Computed values

Calculations on the gas-phase reaction SiF3(OH) → SiF3 + OH with a collision-limit estimate on ωB97M(2)//PBE0-D3(BJ) (remark: not checked against measurements) yield an upper limit of log10 k∞ (k∞ in s⁻¹) at 200 °C of -45.9, an upper limit of log10 k∞ (k∞ in s⁻¹) at 300 °C of -34.8 and an upper limit of log10 k∞ (k∞ in s⁻¹) at 400 °C of -27.0.

Calculations on the reaction SiCl2(g) → SiCl2* (addition to dangling bonds; the Si atom bridges the two sites) at an atom of a step's edge and the lower terrace's nearest (bare C and bare Si) on stepped (0001) surface of 4H-SiC (bilayer step height), all other surface sites capped by H (2.62 nm² supercell) with HSE06-D3(BJ)//r²SCAN+rVV10 (remark: not checked against measurements) yield a reaction energy relative to the separated reactants of -4.40 eV.

With ωB97M-V//PBE0-D3(BJ), we obtain for the gas-phase reaction Sc(dmap)3 + H2O → Sc(OH)(dmap)2 + Hdmap (dmap: 1-dimethylamino-2-propoxo) (remark: not checked against measurements) a reaction enthalpy ΔHr at T = 298 K of 14.6 kJ/mol, a Gibbs free energy of reaction at 298 K and 1 bar of -8 kJ/mol, a Gibbs free energy of reaction at 500 K and 1 bar of -24 kJ/mol and a Gibbs free energy of reaction at 700 K and 1 bar of -40 kJ/mol.

Calculations on the ionizing collision of an electron with a free TiH3Cl molecule producing TiH3 + Cl⁺ + 2e with PBE0-D3(BJ)//ωB97X-D3(BJ) (remark: not checked against measurements) yield a thermodynamic threshold energy at 0 K of 17.37 eV.